First-principles data

| formula | space group | system | theory | remark | result |
|---|---|---|---|---|---|
| Cu3Au-type Ir3V | - | - | DFT (PBEsol) | - | density of states within about 0.2 eV of the Fermi level 0.562 states/eV per atom; mean Fermi velocity 4.691 10⁵ m/s; shear modulus (Hill average) 235.8 GPa; Young's modulus (Hill average) 579.2 GPa; elastic constant C11 585.9 GPa; elastic constant C12 239.8 GPa |
| InGa3N3Sb | Pmm2 | +0.8% uniaxial strain along [100] | PBE+D3(BJ) | - | density of states within about 0.2 eV of the Fermi level 0.135 states/eV per atom |
| FeGeNi2 | P4/mmm | +2% biaxial (001) strain at constant perpendicular cell length | DFT-LDA | not the ground state | density of states within about 0.2 eV of the Fermi level 0.878 states/eV per atom; mean Fermi velocity 1.920 10⁵ m/s; spin polarisation near the Fermi level -64.42 %; largest spin moment on one atom 2.159 μB |
| CrW2CN2 | Imm2 | - | DFT-LDA | not the ground state | density of states within about 0.2 eV of the Fermi level 0.526 states/eV per atom; spin polarisation near the Fermi level 25.95 %; largest spin moment on one atom 2.104 μB |
| MoTi | C2/m | uniaxial [001] strain of +1.5% | BLYP | - | density of states within about 0.2 eV of the Fermi level 1.327 states/eV per atom |
| O6OsTc | P4/mmm | - | r2SCAN meta-GGA | - | density of states within about 0.2 eV of the Fermi level 0.287 states/eV per atom |
| WHfS4 | P-6m2 | on the lattice of WMoS4 | PBE+D3(BJ) | - | density of states within about 0.2 eV of the Fermi level 0.153 states/eV per atom |
| Cu2Co2AsSb | P4mm | - | DFT-LDA | - | density of states within about 0.2 eV of the Fermi level 0.824 states/eV per atom; spin polarisation near the Fermi level 8.35 %; largest spin moment on one atom 0.128 μB |
| TiGeSi | F222 | - | DFT (PBE) | - | density of states within about 0.2 eV of the Fermi level 0.360 states/eV per atom |
| CoPSe3 | R-3 | P = 8 GPa | rev-vdW-DF2 | - | density of states within about 0.2 eV of the Fermi level 0.390 states/eV per atom |
| AlAsBSb | Pmm2 | uniaxial [010] strain of +1.5% | PBEsol+D3(BJ) | - | density of states within about 0.2 eV of the Fermi level 0.089 states/eV per atom; energy relative to the unstrained cell 1.975 meV/atom; uniaxial stress, positive in tension 2.013 GPa |
| O6RuSnSr2 | I4/m | - | optB88-vdW | - | density of states within about 0.2 eV of the Fermi level 0.502 states/eV per atom; spin polarisation near the Fermi level -99.78 %; largest spin moment on one atom 1.379 μB |
| MoNb | R-3m | - | LAK | - | density of states within about 0.2 eV of the Fermi level 0.792 states/eV per atom; mean Fermi velocity 6.516 10⁵ m/s |
| Ni2W3 | I4/mmm | - | DFT (PBE) | doubtful | density of states within about 0.2 eV of the Fermi level 0.387 states/eV per atom |
| Pb2S6VZr | P-3m1 | - | DFT (PBE) | - | density of states within about 0.2 eV of the Fermi level 0.315 states/eV per atom; spin polarisation near the Fermi level 46.21 %; largest spin moment on one atom 0.631 μB |
| InGa3N2As2 | Pm | +1% uniaxial strain along [010] | WC | - | density of states within about 0.2 eV of the Fermi level 0.123 states/eV per atom; energy relative to the unstrained cell 0.570 meV/atom; uniaxial stress, positive in tension 0.947 GPa |